Calculated properties

compound	space group	case	theory	remark	result
TiSnPtSe6	P312	sheet, 4 layers	LDA	-	EA 5.73 eV
BaCa2P2	P-3m1	(10-11) surface, 7.2 Å film	HSE06	-	average nearest-neighbour interatomic distance 2.928 Å; film thickness t from the outermost nuclear positions 5.569 Å; minimum nearest-neighbour distance 2.814 Å
Mo5RuPtAl	Pmm2, no. 25	neutral Pt-on-Mo antisite defect (site 3 of 3), 32-atom cell, from the pure elements	r²SCAN	-	energy of formation 0.85 eV
TlAsTe2	R3m	(11-20) surface, 6.2 Å film	BEEF-vdW	-	computed minimum direct band gap 0.757 eV
Hf3Zn2	P4/mmm	(101) surface, 6.3 Å film	WC	-	E_vac − E_F 3.61 eV
HfTi2C2	R-3m, no. 166	(11-20) surface, 6.3 Å film	GGA-PBEsol	-	E_vac − E_F 3.34 eV
AlGaBi2O8	Immm, no. 71	-	r2SCAN+rVV10	-	computed band gap E_g 0.00 eV
RbCrVCl6	-	(11-20) film, about 9 Å thick	GGA-PBEsol	-	net magnetization 0.67 μB/atom
Nb2Te	P4/nmm, no. 129	isolated sheet, 2 layers	r2SCAN+D3(BJ)-ATM	-	density of states within about 0.2 eV of the Fermi energy 0.667 states/eV per atom
BeP2	C2/c	(001) surface, 7.5 Å film	HISS	-	computed band gap E_g 1.53 eV
Sr2Fe3O3S2	Pbam, no. 55	Cl atom occupying a S lattice site, 1 in 8	HSE06	-	density of states within about 0.4 eV of the Fermi energy 0.005 states/eV per atom; M_tot per cell 47 μB; largest atomic spin magnetic moment 3.495 μB
SnSi2Ge3	C2/m, no. 12	(110) surface, 7.9 Å film, hydrogen-capped	HSE06	-	computed minimum direct band gap 1.801 eV
Hf5Pd3	P4/mmm	(110) surface, 9.1 Å film	HSE06	-	density of states within about 0.2 eV of the Fermi energy 0.540 states/eV per atom
Y3Ru3Zn8	C2/m, no. 12	neutral Ru interstitial, 28-atom cell, from the pure elements	HSE06	doubtful: it includes the strain energy of another functional's geometry	energy of formation 0.92 eV
Sr3V2O8 (strontium orthovanadate)	R-3m, no. 166	Al atom occupying a vanadium lattice site, 1 in 8	MS-B86bl	-	M_tot per cell 2 μB; largest atomic spin magnetic moment 0.470 μB
NiAl (nickel monoaluminide)	P-3m1, no. 164	neutral Ni-site vacancy (next to 12 Ni), 54-atom cell	r²SCAN	-	average outward displacement of the defect's nearest neighbors 0.014 Å; maximum host-atom displacement 0.087 Å